Computed values

## AsSI (space group P3m1, #156), fixed SbSI cell
QSGW results
calculated band gap: 2.26 eV

## CsAcSe2 (space group P63/mmc), +0.8% biaxial strain in the (11-20) plane
WC results
calculated band gap: 2.37 eV

## Ga3InNP2As (space group Pmm2, #25), biaxially strained by +1.5% in the (001) plane
evGW0@r2SCAN results
calculated band gap: 0.74 eV

## Al2Bi2BaO7 (space group R32, #155), biaxially strained by +0.75% in the (0001) plane
LDA results
calculated band gap: 3.45 eV